Calculated properties

Sc2InSe (scandium indium selenide) (space group R3m, No. 160) by HSE06 => theoretical band gap 0.00 eV
KCO2H (space group Cmcm), +2% biaxial strain in the (100) plane by optPBE-vdW => volume 14.4 Å³/atom
Zr3SiO (space group Cmcm, No. 63) by r2SCAN => lattice constant a 3.509 Å, lattice constant b 11.06 Å, lattice constant c 8.506 Å, density 6.396 g/cm³, mean distance to the nearest neighbour 2.378 Å
CoPtGeSi (space group Pmc21, No. 26) by LAK (remark: doubtful: it includes the strain energy of another functional's geometry) => energy of formation -0.29 eV/atom
Fe2Rh3Au2P (space group Pbam) by PBE => largest spin moment on one atom 2.780 μB
LaRu2FeO6 (lanthanum ruthenium iron oxide) (space group R3, No. 146) by rSCAN (remark: doubtful: it includes the strain energy of another functional's geometry) => energy of formation -1.78 eV/atom
tetragonal SrSnO3 (space group I4/mcm), -3.6% uniaxial strain along [110], other dimensions held by HSE06 => mean distance to the nearest neighbour 2.128 Å, shortest distance from O to its first shell of neighbours 1.991 Å, longest distance from O to its first shell of neighbours 2.054 Å
MgP2O6 (space group C2/m, No. 12) by r2SCAN => energy of formation -2.40 eV/atom